crystal & system & functional & remark & result \\
\hline
a free-standing (011) film of 6 cation layers cut from monoclinic (P21/c) ZrO2 & bare & HSE06 on r²SCAN+rVV10 geometries & not checked against measurements; the k-mesh can miss a band edge & electron affinity (from the bulk band edge, mean of both faces) 1.70 eV \\
slab model of the orthorhombic Pca21 HfO2 (111) surface (free-standing, 5 cation layers) & polar axis along c, 3 NH3 adsorbed on each surface per 45 Å² cell & one-shot HSE06 on r²SCAN+rVV10 orbitals and geometries & not checked against measurements; sensitive to the arrangement of H; the k-mesh can miss a band edge & electron affinity (from the bulk band edge, polarization's positive face) -1.66 eV; electron affinity (from the bulk band edge, polarization's negative face) -0.06 eV \\
freestanding (001)-oriented antipolar Pbca Hf0.5Zr0.5O2 thin film with a thickness of 6 cation layers & indexed on a 10.0 × 5.2 × 5.1 Å cell, Hf and Zr in alternate planes, in-plane lattice relaxed, with areas as cut, bare & r²SCAN+rVV10 & not checked against measurements; the k-mesh can miss a band edge & electron affinity (from the bulk band edge, mean of both faces) 2.75 eV \\